DFT results

| Crystal | System | Theory | Remark | Result |
|---|---|---|---|---|
| the reaction P2* → 2 P* on Al/Co-terminated CoAl(110) | - | RPBE//rev-vdW-DF2 | not checked against measurements | reaction energy with each species adsorbed separately -0.72 eV |
| amorphous SiO<sub>2</sub> surface with 1.4 free OH/nm² | etch step (*O)3Si(OH) + HCl(g) → (*O)2SiCl(OH) + *OH (HCl breaking the Si-O back bond), at the Si that starts bonded to O at 1.62, O at 1.64, O at 1.64 and O at 1.66 Å, whose 1.66 Å bond breaks, 1.45 nm² cell | RPBE//r²SCAN+rVV10 | not checked against measurements; one patch of a glass that a learned potential made; one site of one small amorphous model; other bonds change too; the surface is metastable, as it has a lower form | E<sub>rxn</sub> (product minus isolated reactants) -0.97 eV |
| MoF<sub>6</sub>(ads) → MoF<sub>5</sub>(ads) + F(ads) on hexagonal MoSi<sub>2</sub>(10-11) (Si termination) | - | RPBE//rev-vdW-DF2 | this method puts whole depositions too far uphill; the surface itself rearranges | reaction energy with each species adsorbed separately -0.50 eV |
| CH<sub>2</sub>NH<sub>2</sub>* dissociation into CH<sub>2</sub>* and NH<sub>2</sub>* on the Co/Si-terminated CoSi(100) surface | - | optB88-vdW//rev-vdW-DF2 | not checked against measurements | reaction energy with each species adsorbed separately -0.34 eV |
| amorphous Ta<sub>2</sub>O<sub>5</sub> surface with an OH density of 4.7 nm⁻² | reaction [C4H12NSi]* + Ru(tmm)(CO)3 → [C4H12NSi]Ru(tmm)(CO)2* + CO (Ru(tmm)(CO)3 = tricarbonyl(trimethylenemethane)ruthenium) at a full inhibitor layer of bis(dimethylamino)dimethylsilane (bound by SiMe2(NMe2)2 + H* → SiC4H12N* + C2H7N; 3.1 per nm²), less one molecule per cell,, 1.27 nm² cell | ωB97M-V//r²SCAN+rVV10 | not checked against measurements; one patch of a glass that a learned potential made; the slab has a lower form | final-state energy with products adsorbed, relative to reactants at infinite separation 0.45 eV; overall reaction energy, separated reactants to separated products 0.46 eV |
| COOH* -> CO<sub>2</sub>* + H* on IrSi(011) with Si termination, in the b < a < c setting | - | r²SCAN+rVV10//rev-vdW-DF2 | not checked against measurements | reaction energy with each species adsorbed separately -0.17 eV |
| Langmuir–Hinshelwood step SiI* + H* → HI* + Si* on Si-terminated Mo<sub>5</sub>Si<sub>3</sub>(110) | - | RPBE//rev-vdW-DF2 | not checked against measurements | reaction energy with each species adsorbed separately 1.75 eV |
| the reaction OC(O)C(O)O* → OC(O)CO* + O* on Cu(111) | - | r²SCAN+rVV10//rev-vdW-DF2 | not checked against measurements | reaction energy with each species adsorbed separately 0.92 eV |
| TiH(NH<sub>2</sub>)(a) → Ti(NH<sub>2</sub>)(a) + H(a) on TiN(100)-N/Ti | - | optB88-vdW//rev-vdW-DF2 | this method puts whole depositions too far uphill | reaction energy with each species adsorbed separately 1.35 eV |
| CHOH(ads) → COH(ads) + H(ads) on the Ru(10-15) surface | - | optB88-vdW//rev-vdW-DF2 | not checked against measurements | reaction energy with each species adsorbed separately -0.43 eV |
| unpassivated, adsorbate-free Ge(001) surface, 2×1 | reaction Sn (second layer) + Ge (top layer) → Sn (top layer) + Ge (second layer) (direct exchange between the top two layers; the two bonded atoms swap places directly, with no adatom or vacancy to help), 2.56 nm² cell | r²SCAN+rVV10 | not checked against measurements; a bare dimer is flat rather than buckled in some state | E<sub>rxn</sub> -0.22 eV; reaction energy into the product at the optimal site identified -0.29 eV |
| otherwise H-passivated Si(001)-2×1 surface | reaction GeH2(g) → GeH2* (addition to dangling bonds; the Ge atom bridges the two sites) at the two atoms of one dimer (bare Ge and bare Ge), 2.36 nm² cell | r²SCAN+rVV10 | not checked against measurements | energy change on going from the separated reactants to the product -2.84 eV |
| bare W(110) slab | reaction [C2H5O]* + HfCl4 → Cl* + [C2H5O]HfCl3 at a full inhibitor layer of ethanol (bound by EtOH → C2H5O* + ½ H2; 6.7 per nm²), less one molecule per cell,, 1.48 nm² cell | optB88-vdW//r²SCAN+rVV10 | not checked against measurements; the reference layer relaxed to a lower form; the separated products may be too high | overall reaction energy, separated reactants to separated products -0.28 eV |
| SiF* + H* → HF* + Si* on Ir(211) | - | rev-vdW-DF2 | not checked against measurements | reaction energy with each species adsorbed separately 2.07 eV |
| slab of Si(110) whose top-layer atoms are each capped with one F | etch step (*Si)SiF3 → *SiF + SiF2(g) (SiF2 leaving; once the site has reacted with 2 F2), 1.25 nm² cell | r²SCAN+rVV10 | not checked against measurements; may include the relief of strain in an etched pit | reaction energy (to the adsorbed products, before desorption) 1.04 eV |
| MoOI<sub>2</sub>(ads) → MoI<sub>2</sub>(ads) + O(ads) on the Mo(111) surface | - | r²SCAN+rVV10//rev-vdW-DF2 | this method puts whole depositions too far uphill; a bond is so stretched that an adsorbate may be little more than its pieces | reaction energy with each species adsorbed separately 0.08 eV |